## bare RuAl(110), surface Ru atom (bonded to 6 Al and 4 Ru, and to Br of the adsorbate; 0.1 Å above the adsorbate-free surface's top heavy atom; one of 2 alike) beside intact adsorbed SiBr4, coverage 1.00 per nm²
PBEsol ΔSCF on r2SCAN+rVV10 geometries results
remark: its lab check passed, but had no case like this; at best metastable, as a reacted form is lower
Ru 3d5/2 binding energy shift relative to the substrate peak: 0.03 eV